GaN (gallium nitride), Mo interstitial, spin state with total moment 2 μB for defect charge +2 and 1 μB for defect charge +1 by HISS + one-dimensional multiphonon theory with HSE06 coupling (remark: the carrier changes its orbital on the way; near or past the s-wave limit, so it only shows fast capture; such values missed their lab check badly, and real capture can be far faster) -> direct multiphonon capture cross-section at 300 K (electron capture at charge +2) 2.2e-14 cm²
Al7BN8 (space group Cm), Ga replacing Al, atomically ordered alloy, substitution at the 4b Wyckoff site, 4 neighbouring N atoms, average site–N distance 1.90 Å by DD-RSH-CAM -> transition level above valence band (+3/+2) 0.35 eV, transition level below conduction band (+3/+2) 5.57 eV, transition level above valence band (+2/0) 1.36 eV, transition level below conduction band (+2/0) 4.56 eV
clean C54 TiSi2(001) surface, surface Si atom (bonded to H, Si and 4 Ti; level with the adsorbate-free surface's top heavy atom) beside reacted AsH3 (split into AsH2 (on Si and Ti) and H (on Si and Ti)), surface concentration Γ = 0.64 nm⁻² by r2SCAN ΔSCF on r2SCAN+rVV10 geometries (remark: its lab check passed, but had no case like this; the thin slab distorts; the surface is metastable, as it has a lower form; other products may be lower) -> core-level Si 2p3/2 binding energy (from the Fermi level, calibrated to one measured line) 99.46 eV, core-level Si 2p3/2 binding-energy shift (relative to the substrate's own line) 0.48 eV, initial-state part of the Si 2p3/2 shift (relative to the substrate's own line) 0.58 eV, final-state (screening) part of the Si 2p3/2 shift (relative to the substrate's own line) -0.10 eV
amorphous In-Ga-Zn-O (In:Ga:Zn = 2:1:3), O atom (bonded to 1 Ga and 3 Zn; to 1 In and 3 Zn without the defect; 1.70 Å from the defect) at an O vacancy (charge 0; the missing O was bonded to 1 In, 1 Ga and 2 Zn; nearest metals Zn at 1.7 Å, In at 1.7 Å, Ga at 2.0 Å, Zn at 2.4 Å and Zn at 3.5 Å) by LAK on r2SCAN geometries (remark: such values missed their lab check; a learned potential made the glass; it may ionize in a larger cell; includes a lasting rearrangement of the glass) -> quadrupole coupling C_Q of ¹⁷O -1.42 MHz
polar Pca2₁ phase of ZrO2 with 6.25 cat.% Lu and compensating vacancies on 1.56% of O sites, (111) film, in-plane biaxial strain +2%, a single quasi-random Zr30Lu2O63 configuration by PBEsol (remark: not checked against measurements) -> mean static permittivity (at fixed strain) 30.4, static permittivity normal to the film (at fixed strain) 29.3, mean optical permittivity 5.41, static permittivity along the long axis a (at fixed strain) 23.6, static permittivity along b (at fixed strain) 31.9, static permittivity along the polar axis c (at fixed strain) 35.6
As DB with one Al, one Ga and one In back bond near the Al2O3/As-terminated In0.5Ga0.5As(001) interface, 1.0 Å into the In0.5Ga0.5As from interface 2, the lower As-terminated (001) face of In0.5Ga0.5As against Al2O3, total charge +1, reaction: As-H → bare As + H in a nearby bond by HISS (remark: one path at one site in one model; the bonds that change differ from those named; an end point may not be fully relaxed; the products have a lower arrangement; not checked against measurements) -> energy of the final state relative to the neutral passivated site alone and a hole at the valence edge of In0.5Ga0.5As 0.71 eV
ZnO (zinc oxide) (space group P6_3mc), wurtzite, (10-11)[-12-10] shear, all other stress components relaxed by HSE06 on r2SCAN geometries (remark: on a coarse k-mesh that may miss the band edges) -> band gap (at r2SCAN's highest stress) 2.33 eV
adsorbed tungsten cluster of 6 atoms on the clean Ti-terminated TiN(111) surface, lowest-lying isomer found, unreacted with the support by r2SCAN+rVV10 (remark: this method missed its lab check; a larger cell may hold a lower, longer shape; the program warned about an electronic state; the slab's magnetism may be an artefact) -> binding energy per atom against isolated adatoms (positive if bound) 1.38 eV, energy to detach one atom as an isolated adatom 1.89 eV
Ge (germanium), substitutional Y atom, lowest-energy configuration for each charge state by DD-r2SCAN -> relaxation volume (charge -1, Fermi level at the valence band top) 11.7 Å³, relaxation volume (charge -1, Fermi level at the conduction band bottom) 4.0 Å³, slope of the formation energy with tensile biaxial strain in the (001) plane (charge -1, Fermi level at the valence band top) -70 meV/%, slope of the formation energy with tensile strain under uniaxial stress along [110] (charge -1, Fermi level at the valence band top, minimum over orientations) -59 meV/%, slope of the formation energy with tensile strain under uniaxial stress along [110] (charge -1, Fermi level at the valence band top, maximum over orientations) -10 meV/%
a shorted capacitor of polar (Pca21) HfO2 (001) between TaN(001) electrodes, 8 cation planes thick, rock-salt TaN strained to fit the film, abrupt single-domain model, polarization counted from cubic fluorite by RPBE on r2SCAN+rVV10 geometries (remark: not checked against measurements; the electrode is strained by up to 6.4%; an electrode reconstructed) -> out-of-plane electric field in the film (negative if it opposes the polarization) -3.9 MV/cm
amorphous Ta36Si14N50 with one added Na atom, initially placed in the largest voids and relaxed, averaged over sites by r2SCAN (remark: a learned potential made the glass) -> Bader charge of Na (at the easiest hop's saddle) 0.81 e, Bader volume of Na (at the easiest hop's saddle) 6.9 Å³, magnetic moment of Na (at the easiest hop's saddle) 0.0 μB, distance from Na to its nearest atom (at the easiest hop's saddle) 2.14 Å
Sc substituting for Al at the 180° domain wall on (10-10) in wurtzite AlN, -2% in-plane (0001) biaxial strain, zigzag inversion domain wall IDB*, charge 0, wall coverage of one defect per 92 Å², sideways motion with the wall held flat by r2SCAN+rVV10 (remark: not checked against measurements) -> barrier for the wall to step through the defect (easier direction) 3.874 eV, barrier for the wall to step through the defect (harder direction) 3.931 eV, highest overall climb for the wall to pass the defect (easier direction) 3.937 eV, highest overall climb for the wall to pass the defect (harder direction) 3.959 eV, barrier for the same area of wall without the defect 3.814 eV
c-boron arsenide, H interstitial, lowest-energy configuration for each charge state by HSE06 (remark: not checked against measurements) -> lowest principal value of the elastic dipole (positive if it expands the crystal) (charge +1, Fermi level at the valence band top) 4.3 eV, middle principal value of the elastic dipole (positive if it expands the crystal) (charge +1, Fermi level at the valence band top) 4.3 eV, highest principal value of the elastic dipole (positive if it expands the crystal) (charge +1, Fermi level at the valence band top) 12.2 eV
diamond cubic Si (space group Fd-3m), In on Si's site next to interstitial Si, in its lowest form at each charge by r2SCAN -> relaxation volume (charge 0) 19.9 Å³, slope of the formation energy with tensile biaxial strain in the (001) plane (charge 0, minimum over orientations) -157 meV/%, slope of the formation energy with tensile biaxial strain in the (001) plane (charge 0, maximum over orientations) -144 meV/%, slope of the formation energy with tensile strain under uniaxial stress along [110] (charge 0, minimum over orientations) -99 meV/%, slope of the formation energy with tensile strain under uniaxial stress along [110] (charge 0, maximum over orientations) -43 meV/%
reaction MoO2Br2(g) + 3/2 Si2H6(g) → Mo(s) + SiBr2(g) + 2 SiO(g) + 9/2 H2(g) by ωB97M(2) with measured sublimation enthalpies (remark: the same calculation in ωB97M-V missed its lab check) -> reaction enthalpy at 298 K 2.10 eV
wurtzite ZnO alloyed with Mg at 33.3% of the cation sites, (0001) film, in-plane biaxial strain 0%, a single quasi-random Zn32Mg16O48 configuration by PBEsol (remark: not checked against measurements) -> lattice constant a 3.245 Å, lattice constant c 5.179 Å
Si-alloyed polar Pca2₁ Hf0.5Zr0.5O2 with Si on 6.25% of cation sites, fully relaxed Hf15Zr15Si2O64 supercell, one special quasi-random structure by r2SCAN+rVV10 -> mean static permittivity (at fixed strain) 25.0, static permittivity along the long axis a (at fixed strain) 18.9, static permittivity along b (at fixed strain) 27.3, static permittivity along the polar axis c (at fixed strain) 28.9
single Mo adatom on Cu(100) with 0.25 ML Ru substituted into the top layer by PBEsol (remark: the adatom is metastable, as it's lower once it enters or rearranges the surface; the added element's arrangement is assumed) -> energy change on exchange with a surface atom -1.186 eV
the gas-phase reaction GeH3(NEt2) → GeH2 + HNEt2 by ωB97M(2)//PBE0-D3(BJ) (remark: not checked against measurements) -> activation enthalpy at 298 K (one step) 216.3 kJ/mol
bare NiSi(010), in the setting Pnma, whose b is the shortest axis, Cl atom (bonded to Si of the surface) of reacted WOCl4 (split into Cl3OW (on Ni and Si) and Cl (on Si)), coverage 0.89 per nm² by r2SCAN ΔSCF on r2SCAN+rVV10 geometries (remark: not checked against measurements; the thin slab distorts; the surface is metastable, as it has a lower form; other products may be lower) -> core-level Cl 2p3/2 binding-energy shift (relative to Cl bonded to W in gaseous WOCl4, after adding the adsorbate-free surface's work function) -2.86 eV, initial-state part of the Cl 2p3/2 shift (relative to Cl bonded to W in gaseous WOCl4, after adding the adsorbate-free surface's work function) -0.78 eV, final-state (screening) part of the Cl 2p3/2 shift (relative to Cl bonded to W in gaseous WOCl4, after adding the adsorbate-free surface's work function) -2.08 eV
B-niobium pentoxide (space group C2/c), Ru replacing Nb by DD-RSH-CAM -> lowest stable charge -3 e
monoclinic Hf0.5Zr0.5O2, space group P21/c, doped with gallium (6.25% of cation sites) and containing 1.56% compensating oxygen vacancies, lattice-matched to the polar phase's (001) plane under -1% biaxial strain, own minimum-energy orientation, cation disorder from a single Hf15Zr15Ga2O63 SQS by LDA (remark: not checked against measurements) -> calculated band gap (counting any defect levels) 3.7 eV
free-standing (110) slab of monoclinic (P21/c) ZrO2 with 8 cation layers, after adsorption of 3 NH3 per 39 Å² on each of the two surfaces by r2SCAN+rVV10 (remark: not checked against measurements) -> surface stress along the cell's 5.29 Å edge (positive if tensile) -0.47 N/m, surface stress perpendicular to the cell's 5.29 Å edge (positive if tensile) 0.54 N/m, magnitude of the shear surface stress along the cell's 5.29 Å edge 0.18 N/m
a-SiO2 (4.1 OH/nm²), (cyclopentadienyl)trimethoxohafnium adsorbed on a full inhibitor layer of acetic acid (bound by AcOH + OH* → C2H3O2* + H2O; 3.4 per nm²), 1.45 nm² periodic slab model by ωB97M-V//r2SCAN+rVV10 (remark: not checked against measurements; one patch of a glass that a learned potential made; the slab has a lower form) -> molecular adsorption energy (negative if bound) -0.93 eV
fluorinated α-Al2O3(0001) with 15.3 F/nm², ligand transfer F* + BCl3 → Cl* + BFCl2, which hands Cl to a top Al atom (originally bonded to 3 O and 3 F; already with 2 Cl in place of as many F), in-plane supercell area: 1.37 nm2 by ωB97M-V//r2SCAN+rVV10 (remark: not checked against measurements) -> adsorption energy before reaction (negative if bound) -0.36 eV
an adlayer of atomic Br on Al/Sc-terminated Al3Sc(111), 1.16 nm² cell by r2SCAN+rVV10//rev-vdW-DF2 (remark: not checked against measurements; lies above a mixture of thinner and denser layers in rev-vdW-DF2) -> mean formation energy per adsorbate (8.6 per nm², against Br2(g)) -2.11 eV
bare W(110), reaction Mo(NtBu)2(NMe2)2 → Mo(NtBu)2(NMe2)* + NMe2* (Mo(NtBu)2(NMe2)2 = bis(tert-butylimido)bis(dimethylamido)molybdenum) at a full inhibitor layer of aniline (bound by aniline → C6H6N* + ½ H2; 2.0 per nm²), 1.48 nm² cell by rev-vdW-DF2//r2SCAN+rVV10 (remark: not checked against measurements; an unconfirmed saddle) -> transition-state energy (relative to the separated reactants) 0.32 eV, activation barrier (from the adsorbed state) 1.27 eV, shift of the transition-state energy by the inhibitor (inhibited less uninhibited surface, each at its best site) 5.07 eV
rock salt AlN with Zn on 25% of the cation sites and Ta on 12.5% of the cation sites, stress-free, one quasi-random Al30Zn12Ta6N48 cell by PBEsol (remark: the same calculation in r2SCAN+rVV10 missed its lab check) -> energy relative to the wurtzite phase 238.8 meV per formula unit
the gas-phase dissociation CHCl=CHCl⁻ (much stretched) → CHClCCl⁻ (as loosely held pieces) + H, parent molecule: (Z)-1,2-dichloroethylene by ωB97M-V//ωB97X-D3(BJ) (remark: not checked against measurements) -> dissociation energy at 0 K 1.75 eV
gaseous WCl(OH)⁺, quartet, cation of: chloro(hydroxo)tungsten by ωB97X-D3(BJ) -> zero-point energy 0.398 eV
amorphous Si2N2O with 1.7 NH2, 3.4 OH and 3.4 NH per nm², surface N atom (bonded to 2 H and 2 Si; donating an H bond to Cl, donating an H bond to N; 2.1 Å below the adsorbate-free surface's top heavy atom) beside reacted HCl (split into Cl (with no bond to the surface) and H (on N)), surface concentration Γ = 0.85 nm⁻² by PBEsol ΔSCF on r2SCAN+rVV10 geometries (remark: its lab check passed, but had no case like this; one small patch, and a learned potential made the glass; the surface is metastable, as it has a lower form; other products may be lower) -> core-level N 1s binding energy (from the vacuum level of the adsorbate-free surface, calibrated to one measured line) 404.10 eV, core-level N 1s binding-energy shift (relative to the substrate's own line) 1.81 eV
2H-tungsten diselenide, Be replacing W, at the chemical-potential limit giving the lowest formation energy, Δμ(Be) = -1.88 eV, Δμ(W) = -1.83 eV (elemental references) by r2SCAN+rVV10 with HSE06 band edges (remark: the defect may not keep this charge in a larger cell; not checked against measurements) -> formation energy with Fermi level at valence band top (charge +2) 4.33 eV